At the GGA-PBEsol level, a neutral Rh-on-vanadium antisite in Hf₂V₃Rh (R3̄m) (24-atom supercell, elemental reference states) shows an energy of formation of -1.05 eV. According to GGA-PBEsol, a neutral Ga-on-In antisite (next to 3 As and 1 P) in In₃Ga₅P₂As₆ (C2) (32-atom supercell, elemental reference states) has an energy of formation of -0.30 eV.